Computed values

## WSSe, two-dimensional (2D) nanosheet, in-plane ε_xx = ε_yy = -1.6%
PBE0@PBE results
calculated minimum direct band gap: 3.304 eV

## CuCo2Pd (P4mm)
PBE results
total magnetic moment per atom: 0.90 Bohr magnetons per atom